First-principles data

compound  space group  functional  result
Ni2ZrP2  I4/mmm  GGA-PBE  calculated density 6.82 g cm⁻³; formation energy ΔEcp relative to the most competing phases 94 meV atom⁻¹; E_coh per atom 5.40 eV per atom; DOS at EF 0.45 per eV per atom
RaBaPb  Pnma  r2SCAN+rVV10  calculated density 6.84 g cm⁻³; E_coh per atom 3.03 eV per atom
ScHS  P-6m2  r2SCAN+rVV10  calculated density 3.50 g cm⁻³; formation energy ΔEcp relative to the most competing phases -77 meV atom⁻¹; E_coh per atom 4.82 eV per atom
AgRbBr4  P2_1/c  r2SCAN+rVV10  calculated density 4.42 g cm⁻³; E_coh per atom 2.47 eV per atom